DFT results

Crystal & Space group & System & Theory & Result \\
\hline
cesium lithium titanium oxide (Cs$_{2}$Li$_{2}$TiO$_{4}$) & P$\bar{1}$ & - & r²SCAN & crystallographic density D$_{x}$ 4.23 g/cm³; decomposition energy (negative if stable) -14 meV per atom; cohesive energy (E$_{coh}$) 4.71 eV atom⁻¹ \\
silver indium gallium selenide (Ag$_{3}$InGa$_{2}$Se$_{6}$) & I$\bar{4}$ & (103)-oriented surface & r²SCAN+rVV10 & surface energy γ 0.48 J/m² \\
copper zinc aluminum sulfide (CuZn$_{2}$AlS$_{4}$) & I$\bar{4}$2m & - & r²SCAN & total (electronic + ionic) dielectric constant 8.3 \\
Mn-Zn compound Mn$_{3}$Zn$_{11}$ & Cmmm & (001)-oriented surface & r²SCAN & surface energy γ 1.39 J/m² \\
Be$_{2}$SnGeAs$_{4}$ & I$\bar{4}$ & - & HSE06 & calculated E$_{g}$ 1.31 eV \\
magnesium hafnium nitride (MgHfN$_{2}$) & I4$_{1}$/amd & start: r²SCAN & GW (G₀W₀@r²SCAN) & calculated E$_{g}$ 1.91 eV \\
silver mercury aluminum sulfide (AgHg$_{2}$AlS$_{4}$) & I$\bar{4}$2m & - & Boltzmann equation in the hybrid HSE06 & coherence (tunnelling) conductivity normalised to total κ$_{L}$ at 300 K (HSE06 + BTE) 15.10 %; ratio of the largest to the smallest principal lattice thermal conductivity at 300 K calculated with the HSE06 hybrid functional 1.16; lowest principal lattice thermal conductivity κ$_{lat}$ at T = 300 K with the HSE06 hybrid functional 0.77 W/m·K; mean relative phonon linewidth at 300 K (HSE06) 5.5 %; average lattice thermal conductivity at 300 K from the Boltzmann transport equation (HSE06) 0.86 W/m·K \\
thorium oxytelluride & P4/nmm & temperature: 600, bands: hse06, doping: 20 & Boltzmann transport at a constant relaxation time (r²SCAN's bands fitted to HSE06's, with spin-orbit coupling) & Seebeck coefficient at 600 K and a hole concentration of 10²⁰ cm⁻³ in the constant relaxation time approximation 83 uV/K; inertial (conductivity) effective mass at 600 K with 10²⁰ holes/cm³ 0.35 m₀; Fermi surface complexity factor at 600 K for a hole concentration of 10²⁰ cm⁻³ 0.8; p-type PF_max (600 K, τ = 10 fs) 6.2 μW/(cm K²); p-type PF_max (best axis, 600 K, τ = 10 fs) 8.1 μW/(cm K²); ratio of the maximum p-type power factor along the best axis to the worst-axis power factor at the same carrier concentration and 600 K 3.7 \\
La3Pd2Al9 & Immm & - & r²SCAN & modulus of rigidity 52 GPa; modulus of elasticity 128 GPa \\
CdZn3S4 & P-43m & - & perturbation theory (r²SCAN) & optical dielectric constant (AMSET input) 5.5 \\
ZnAlPSe & R3m & - & r²SCAN & ε$_{∞}$ (r2SCAN) 6.84 \\
Ga2SiTe & I-42d & (110) surface & r²SCAN+rVV10 & IP 4.97 eV \\